First-principles data

wurtzite ZnO / DFT (PBEsol) / lowest optical phonon at the zone centre (negative if imaginary) 94.81 cm⁻¹ / mean lattice thermal conductivity at 300 K 47.64 W/(m K) / lattice thermal conductivity across the c axis at 300 K 45.38 W/(m K) / lattice thermal conductivity along the c axis at 300 K 52.16 W/(m K) / mean lattice thermal conductivity at 300 K with a single isotope of each element 53.01 W/(m K) [experiment: thermal conductivity 0.54 W/(cm K), or 54 W/(m K) (wurtzite, 300 K), thermal conductivity 60 W/(m K) (wurtzite, in the basal plane), thermal conductivity 54 W/(m K) (single crystal, along c, 300 K)]
LaCo2B2 (I4/mmm), +1% strain applied along the [001] axis / CHGNet 0.3.0 (machine-learned potential) / lowest optical phonon at the zone centre (negative if imaginary) 77.81 cm⁻¹